Calculated properties

| Formula | Space group | System | Theory | Remark | E_f [eV] |
|---|---|---|---|---|---|
| ZrInAl2 | I-4m2 | neutral Zr vacancy, 36-atom cell, from the pure elements | GGA-PBEsol | - | 2.85 |
| Al3InO8Zn2 | #166 | Al_Zn⁰ defect, 28-atom cell, from the pure elements | HSE | doubtful: it includes the strain energy of another functional's geometry | -0.49 |
| As4Ga4InN | #8 | As_Ga⁰ defect (site 4 of 4), 30-atom cell, from the pure elements | HSE | doubtful: it includes the strain energy of another functional's geometry | 2.56 |
| Cd3Hg3S2Te4 | #6 | V_Te⁰ defect (site 2 of 4), 24-atom cell, from the pure elements | GGA-PBEsol | - | 1.58 |
| Mg7Sc | #139 | V_Mg⁰ defect (next to 12 Mg), 72-atom cell, Mg-rich | HSE | doubtful: it includes the strain energy of another functional's geometry | 0.97 |
| RuSeTe | P213 | neutral Te vacancy, 24-atom cell, from the pure elements | r²SCAN+rVV10 | - | 4.14 |
| HfPt9Sn2 | P4/mmm | neutral Pt vacancy (site 3 of 4), 24-atom cell, from the pure elements | r²SCAN | - | 0.96 |
| Sc4RuCu2Ga | R-3m | neutral Ga-on-Sc antisite (next to 4 Cu, 1 Ga, 3 Ru and 6 Sc), 32-atom cell, from the pure elements | HSE | doubtful: it includes the strain energy of another functional's geometry | 0.54 |
| CMoNNb | #187 | V_Mo⁰ defect, 32-atom cell, from the pure elements | r²SCAN | - | 3.85 |
| Tl3AsSe3 | R3m | neutral Tl vacancy, 28-atom cell, from the pure elements | rev-vdW-DF2 | doubtful: it includes the strain energy of another functional's geometry | 1.49 |
| Nb6C3N | R3 | neutral Nb vacancy (site 1 of 2), 40-atom cell, from the pure elements | PET-OMAD-S (machine-learned potential) | - | 4.42 |
| HfS2Se2Ta | #156 | V_Se⁰ defect (next to 3 Hf), 24-atom cell, from the pure elements | optB88-vdW | doubtful: it includes the strain energy of another functional's geometry | 3.60 |
| In4GaAlN6 | P3 | neutral N interstitial, 36-atom cell, from the pure elements | GGA-PBEsol | - | 3.11 |
| HfPt3S2Se6 | #8 | Se_S⁰ defect (next to 1 Hf and 2 Pt), 24-atom cell, from the pure elements | r²SCAN+D3(BJ) | - | 0.26 |
| AlGa8Pd6 | #148 | V_Pd⁰ defect, 30-atom cell, from the pure elements | r²SCAN+SOC | doubtful: it includes the strain energy of another functional's geometry | 1.85 |
| La2Rh4InSn3 | P-4m2 | neutral In-on-Sn antisite (5-fold site), 30-atom cell, from the pure elements | PET-MAD-S 1.6 (machine-learned potential) | - | 0.63 |